According to hybrid DFT (HSE06), ordered CsCaAs$_{0.25}$P$_{0.25}$Sb$_{0.5}$ in I4mm has an energy of mixing from Cs2Ca2AsSb and Cs2Ca2PSb in the P4mm structure of -0.252 meV/atom.